Relaxed structures from a DFT study of BH adsorbed on Pt(111)

They can include metastable forms and reference structures, such as a clean host or a free molecule. Learned potentials proposed many of the starting structures, and made any amorphous part.

A slab (BHPt76), relaxed in rev-vdW-DF2 with the first 38 atoms held:
78
Lattice="12.1874 0 0 -6.0937 10.5546 0 0 0 22.5" pbc="T T F"
Pt 0 0 6
Pt 4.811 0.555 6
Pt 9.622 1.111 6
Pt 2.245 1.667 6
Pt 7.056 2.222 6
Pt -0.321 2.777 6
Pt 4.49 3.333 6
Pt 9.301 3.889 6
Pt 1.924 4.444 6
Pt 6.735 5 6
Pt -0.641 5.555 6
Pt 4.169 6.111 6
Pt -3.207 6.666 6
Pt 1.604 7.222 6
Pt 6.414 7.777 6
Pt -0.962 8.333 6
Pt 3.849 8.888 6
Pt -3.528 9.444 6
Pt 1.283 9.999 6
Pt 3.207 0.37 8.283
Pt 8.018 0.926 8.283
Pt 0.641 1.481 8.283
Pt 5.452 2.037 8.283
Pt 10.263 2.592 8.283
Pt 2.886 3.148 8.283
Pt 7.697 3.703 8.283
Pt 0.321 4.259 8.283
Pt 5.132 4.814 8.283
Pt -2.245 5.37 8.283
Pt 2.566 5.925 8.283
Pt 7.377 6.481 8.283
Pt 0 7.036 8.283
Pt 4.811 7.592 8.283
Pt -2.566 8.147 8.283
Pt 2.245 8.703 8.283
Pt -5.132 9.258 8.283
Pt -0.321 9.814 8.283
Pt 4.49 10.369 8.283
Pt 1.603 0.187 10.543
Pt 6.42 0.742 10.542
Pt 3.846 1.85 10.541
Pt 6.101 3.516 10.543
Pt 3.53 4.626 10.537
Pt 5.781 6.291 10.539
Pt 3.206 7.402 10.54
Pt -4.165 7.958 10.536
Pt 0.641 8.511 10.544
Pt 5.456 9.075 10.541
Pt -1.921 9.624 10.54
Pt 2.89 10.184 10.536
Pt 11.229 1.306 10.557
Pt 8.671 2.413 10.558
Pt 1.275 2.964 10.557
Pt -1.28 4.072 10.571
Pt 8.351 5.175 10.557
Pt 0.955 5.733 10.556
Pt -1.599 6.838 10.556
Pt 0.007 0.004 12.843
Pt 4.818 0.564 12.83
Pt 9.617 1.087 12.83
Pt 2.258 1.675 12.843
Pt 7.061 2.226 12.842
Pt 4.507 3.338 12.834
Pt 1.966 4.454 12.831
Pt 6.741 5.01 12.843
Pt 4.182 6.124 12.832
Pt -3.221 6.702 12.832
Pt 1.614 7.229 12.841
Pt 6.416 7.784 12.834
Pt -0.961 8.347 12.842
Pt 3.86 8.887 12.832
Pt -3.523 9.46 12.833
Pt 1.285 10.002 12.832
Pt -0.293 2.758 12.938
Pt 9.278 3.89 12.938
Pt -0.62 5.598 12.935
B -1.271 4.085 14.215
H -1.268 4.088 15.418

A slab (BHPt76), relaxed in rev-vdW-DF2 with the first 38 atoms held:
78
Lattice="12.1874 0 0 -6.0937 10.5546 0 0 0 22.5" pbc="T T F"
Pt 0 0 6
Pt 4.811 0.555 6
Pt 9.622 1.111 6
Pt 2.245 1.667 6
Pt 7.056 2.222 6
Pt -0.321 2.777 6
Pt 4.49 3.333 6
Pt 9.301 3.889 6
Pt 1.924 4.444 6
Pt 6.735 5 6
Pt -0.641 5.555 6
Pt 4.169 6.111 6
Pt -3.207 6.666 6
Pt 1.604 7.222 6
Pt 6.414 7.777 6
Pt -0.962 8.333 6
Pt 3.849 8.888 6
Pt -3.528 9.444 6
Pt 1.283 9.999 6
Pt 3.207 0.37 8.283
Pt 8.018 0.926 8.283
Pt 0.641 1.481 8.283
Pt 5.452 2.037 8.283
Pt 10.263 2.592 8.283
Pt 2.886 3.148 8.283
Pt 7.697 3.703 8.283
Pt 0.321 4.259 8.283
Pt 5.132 4.814 8.283
Pt -2.245 5.37 8.283
Pt 2.566 5.925 8.283
Pt 7.377 6.481 8.283
Pt 0 7.036 8.283
Pt 4.811 7.592 8.283
Pt -2.566 8.147 8.283
Pt 2.245 8.703 8.283
Pt -5.132 9.258 8.283
Pt -0.321 9.814 8.283
Pt 4.49 10.369 8.283
Pt 1.611 0.17 10.541
Pt 6.424 0.748 10.541
Pt 11.232 1.293 10.54
Pt 3.85 1.848 10.536
Pt 1.28 2.958 10.54
Pt 6.099 3.52 10.541
Pt 3.518 4.626 10.54
Pt 5.775 6.288 10.54
Pt 3.199 7.403 10.537
Pt -4.156 7.94 10.549
Pt 0.64 8.518 10.541
Pt 5.46 9.061 10.537
Pt -1.92 9.621 10.542
Pt 2.893 10.19 10.538
Pt 8.674 2.424 10.55
Pt -1.285 4.077 10.578
Pt 8.35 5.182 10.577
Pt 0.943 5.736 10.55
Pt -1.605 6.84 10.577
Pt 4.817 0.571 12.829
Pt 9.632 1.124 12.832
Pt 2.258 1.667 12.829
Pt 7.075 2.237 12.835
Pt -0.29 2.747 12.841
Pt 4.49 3.333 12.828
Pt 1.918 4.45 12.835
Pt 6.702 5.002 12.841
Pt 4.164 6.119 12.828
Pt 1.604 7.222 12.833
Pt 6.426 7.776 12.834
Pt -0.939 8.374 12.841
Pt 3.854 8.892 12.823
Pt -3.519 9.436 12.836
Pt 1.297 10.011 12.829
Pt -6.085 10.546 12.831
Pt 9.301 3.876 12.962
Pt -0.616 5.563 12.961
Pt -3.214 6.689 12.96
B -2.238 5.379 14.257
H -2.238 5.379 15.46
